- Sr<sub>2</sub>Cu<sub>3</sub>O<sub>5</sub> (space group Cmmm): DFT-r2SCAN electron effective mass 3.10 electron masses
- KZnSb (space group P6<sub>3</sub>/mmc): r2SCAN+rVV10 electron effective mass 0.10 electron masses
- Ge (space group P43212): DFT-r2SCAN electron effective mass 0.12 electron masses; vs experiment: Ge (Fd-3m): electron mass 0.082 m_e (light electrons (smaller of two masses))
- Ag2BeSiO4 (space group Pca21): DFT-r2SCAN electron effective mass 0.46 electron masses
- NaLiInF<sub>5</sub> (space group C2/c): DFT-r2SCAN electron effective mass 0.67 electron masses
- TlGeBr<sub>2</sub>Cl (space group Cm): r2SCAN+rVV10 electron effective mass 0.28 electron masses
- Cd<sub>3</sub>Se<sub>2</sub>S (space group Cc): r2SCAN+rVV10 electron effective mass 0.12 electron masses
- NaZn2GaS4 (space group I-42m): DFT-r2SCAN electron effective mass 0.23 electron masses